Calculated properties

compound; symmetry; case; functional; mean lateral strain ε_lat [%]
2H-aluminium nitride; -; uniaxial [11-20] strain of +3%; DFT (PBEsol); -0.804
rhombohedral GaAlN2; R-3m, No. 166; uniaxial [0001] strain of +1.6%; DFT (PBEsol); -0.168
hexagonal lanthanum sesquioxide; -; uniaxial [11-20] strain of -1%; DFT (PBEsol); 0.444
tetragonal calcium dicarbide; -; uniaxial [110] strain of -1.5%; r2SCAN meta-GGA; 0.190
tetragonal InAl2BN4; P-42m, No. 111; uniaxial [001] strain of -1%; DFT (PBEsol); 0.329
tetragonal LaCo2B2; I4/mmm, No. 139; uniaxial [001] strain of +3%; DFT (PBEsol); -0.620
InAlP2; P-4m2; +1.6% uniaxial strain along [110]; DFT (PBEsol); -0.554
tetragonal MgZn2O3; I-4m2, No. 119; uniaxial [001] strain of +4.5%; DFT (PBEsol); -1.852